First-principles data

* lead hafnium zirconium oxide (Pb4Hf3ZrO12) [I4mm]: DFT-PBE (remark: doubtful: it includes the strain energy of another functional's geometry) alloy formation enthalpy from the P4mm parent compounds PbHfO3 and PbZrO3 1.060 meV/atom